DFT results

crystal; case; functional; remark; estimated residual outward kinetic energy of ZnF after escape, for a recoil energy of 9.324 eV [eV]; estimated residual outward kinetic energy of ZnF after escape, for a recoil energy of 9.837 eV [eV]; estimated residual outward kinetic energy of ZnF after escape, for a recoil energy of 11.02 eV [eV]
bare wurtzite ZnO(10-10) after O → 2 F substitution at 0.7 nm⁻²; recoil ejection of Zn from the surface, kick along the outward normal to Zn, 2 Zn-O and 2 Zn-F bonds to the surface, 1.36 Å below the highest atom, 1.34 nm² cell at 0 K; r2SCAN molecular dynamics; not checked against measurements; 0.39; 0.93; 1.85